crystal & symmetry & system & functional & remark & result \\
\hline
Ni$_2$SrF$_6$ & P$\bar{3}$1m, No. 162 & - & SevenNet-0 (machine-learned potential) & - & incompressibility 72 GPa \\
Bi$_3$In$_3$TeSe$_5$ & Cm, No. 8 & - & DFT-PBEsol & - & density 7.111 g/cm^3; average nearest-neighbor distance 2.989 angstrom; lattice parameter a 7.248 angstrom; lattice parameter b 12.54 angstrom; c-axis lattice parameter 8.051 angstrom; conventional-cell β 107.6 deg \\
Ti2WMoC3 & P1 & Nb_Mo defect, 1 out of 4 & MS0 & doubtful: it includes the strain energy of another functional's geometry & substitutional energy -0.73 eV \\
CaGa2Al2 & P4/nmm & (100) surface, 8.6 Å film & DFT-HSE06 & - & density of states within about 0.2 eV of the Fermi energy 0.288 states/eV per atom \\
YSeO$_3$F (0 0 1) surface & P2$_1$/c, No. 14 & 3.5 Å slab & DFT-HSE06 & - & calculated smallest direct gap 6.436 eV \\
delafossite PdCoO2 & R-3m & Fe substituting for Pd, 1 in 7 & DFT-PBEsol & - & substitutional energy 0.03 eV \\
delafossite cuprous aluminate (11$\bar{2}$0) surface & R$\bar{3}$m, No. 166 & 5.7 Å slab & DFT-HSE06 & - & electron affinity 2.43 eV \\
GdPtAl4Ge2 & C2/m & - & DFT-PBEsol & - & density of states within about 0.4 eV of the Fermi energy 0.400 states/eV per atom; spin polarization near the Fermi level -41.43 %; maximum local spin moment 6.960 μ_B \\
SrCaAuAg & F-43m & - & DFT-PBEsol & - & c$_{44}$ 19.09 GPa; Voigt-Reuss-Hill Poisson ratio ν$_{VRH}$ 0.322; polycrystalline longitudinal elastic wave velocity v$_l$ 3.092 km/s; polycrystalline shear wave velocity 1.586 km/s; Debye temperature from elastic constants 180.0 K \\
Ti$_4$N & Pm$\bar{3}$m, No. 221 & point defect $\mathrm{V_{Ti}}^{0}$ (12-fold site), 35-atom simulation cell & r2SCAN+D3(BJ)-ATM & - & density of states within about 0.4 eV of the Fermi energy 0.904 states/eV per atom \\
Al$_3$Fe$_2$Si & Fd$\bar{3}$m, No. 227 & point defect $\mathrm{Ge_{Si}}$, 1 out of 4 & DFT-r2SCAN & - & substitutional energy 1.07 eV \\
4H-silicon carbide & - & point defect $\mathrm{Zn_{Si}}$ (site 2 of 2), 1 out of 16 & WC & doubtful: the moment doesn't fit the electron count, so bands are partly filled on this k-mesh & total spin magnetic moment of the cell 0.559 μ_B; maximum local spin moment 0.056 μ_B \\
ReNbS$_4$ & P$\bar{1}$, No. 2 & point defect $\mathrm{Bi_{Nb}}$, 1 out of 6 & DFT (LDA) & doubtful: it includes the strain energy of another functional's geometry & substitutional energy 4.07 eV \\
Mo$_2$FeKO$_8$ & P$\bar{3}$, No. 147 & point defect $\mathrm{Fe_{Mo}}^{0}$, 36-atom simulation cell & DFT-HSE06 & - & mean radial displacement of the defect's first coordination shell (positive outward) -0.124 angstrom; maximum host-atom displacement Δr$_{max}$ 0.231 angstrom \\
CaMgZn2Al & I-4m2 & - & DFT-r2SCAN & - & average volume per atom 20.6 Å³/atom \\
zinc aluminate spinel & - & - & AM05 & - & calculated widest DOS gap near the Fermi level E$_F$ 4.104 eV; calculated energy separation between the highest filled and lowest empty states 4.104 eV \\
NiTa$_3$ & Pm$\bar{3}$n, No. 223 & point defect $\mathrm{Hf_{Ta}}$, 1 out of 24 & DFT-HSE06 & - & substitutional energy 0.02 eV \\
TlLi$_2$Cl$_3$ (0 1 0) surface & Immm, No. 71 & 12.8 Å slab & DFT (LDA) & - & calculated smallest direct gap 3.419 eV \\
BaCdOS & - & (11-20) film, about 8 Å thick (on the ordered crystal's own axes), with Pb for the outermost Ba & DFT-r2SCAN & - & VBM depth below vacuum 5.76 eV \\
Mo$_2$TaS$_6$ & Cm, No. 8 & - & rVV10 & - & enthalpy of formation -1.03 eV/atom \\
SnAg$_4$Au (1 1 0) surface & Amm2, No. 38 & 7.7 Å slab & DFT-r2SCAN & doubtful: the cells may differ in a second way, such as a distortion that only some of them made, so their differences needn't come from the stated change & E$_{surf}$ 0.66 J/m2 \\
Tl$_2$ScLaSe$_4$ & P2/m, No. 10 & point defect $\mathrm{La_{Tl}}^{0}$ (site 1 of 2), 32-atom simulation cell & DFT-r2SCAN & - & mean radial displacement of the defect's first coordination shell (positive outward) -0.236 angstrom; maximum host-atom displacement Δr$_{max}$ 0.360 angstrom \\
potassium tribromide (0 1 0) surface & P$\bar{1}$, No. 2 & 12.3 Å slab & DFT-PBEsol & - & electron affinity 4.89 eV \\
AlW$_4$NbN$_6$ & P3m1, No. 156 & point defect $\mathrm{V_{N}}^{0}$ (site 2 of 6), 48-atom simulation cell & DFT-PBEsol & - & density of states within about 0.4 eV of the Fermi energy 0.556 states/eV per atom \\
Al$_4$PtNiCo$_{10}$ & Imm2, No. 44 & - & DFT-r2SCAN & - & density of states within about 0.4 eV of the Fermi energy 0.859 states/eV per atom; spin polarization near the Fermi level -64.04 %; maximum local spin moment 1.739 μ_B \\
Al$_6$Ga$_3$Ag$_2$ & R$\bar{3}$m, No. 166 & point defect $\mathrm{Hg_{Ga}}$ (site 1 of 2), 1 out of 12 & DFT-r2SCAN & - & density of states within about 0.4 eV of the Fermi energy 0.335 states/eV per atom \\
Al$_4$Co$_3$Ir & P4/mmm, No. 123 & point defect $\mathrm{Co_{Ir}}^{0}$, 32-atom simulation cell & DFT (LDA) & - & total spin magnetic moment of the cell 0.003 μ_B; maximum local spin moment 0.000 μ_B \\
Zn$_2$AlSbO$_6$ & R3, No. 146 & - & SevenNet-l3i5+D3(BJ) (machine-learned potential) & - & incompressibility 193 GPa \\
In2PSb & P1 & Ge substituting for Sb (site 2 of 2), 1 in 9 & DFT-PBEsol & doubtful & substitutional energy 0.74 eV \\
MgZn3Se3Te & R3m & (11-20) surface, 4.1 Å film & r2SCAN+D3(BJ)-ATM+SOC & doubtful: it includes the strain energy of another functional's geometry & E$_{surf}$ 0.40 J/m2 \\
LaInF6 & Fm-3m & S substituting for F, 1 in 24 & DFT-PBEsol & - & substitutional energy 5.08 eV \\
Ag$_4$Pd$_4$CaSr$_3$ & Pmm2, No. 25 & - & PET-OMat-S (machine-learned potential) & - & VRH shear modulus G 25.95 GPa; polycrystalline Young's modulus (Hill) 68.54 GPa; highest phonon frequency at q = 0 for the cell used in the calculation 189.1 cm^-1; enthalpy of mixing ΔH$_{mix}$ from the Imma end members CaPdAg and SrPdAg 2.087 meV per atom; Voigt-Reuss-Hill Poisson ratio ν$_{VRH}$ 0.320; polycrystalline longitudinal elastic wave velocity v$_l$ 3.670 km/s \\